Calculated properties

underdense amorphous InGaZnO4 of density 5.53 g/cm³, O atom (bonded to 1 In and 2 Ga; 3.68 Å from the defect) at interstitial H (charge -1; as a hydroxyl; nearest metals Zn at 2.5 Å, Ga at 2.6 Å, In at 2.7 Å, Zn at 2.8 Å and Ga at 3.0 Å)
functional: LAK on r2SCAN geometries
remark: such values missed their lab check; a learned potential made the glass; the structure isn't a minimum in HSE06; metals trap two of the electrons, and in HSE06 such forms are almost never as stable as charge +1; includes a lasting rearrangement of the glass
C_Q(¹⁷O): 4.77 MHz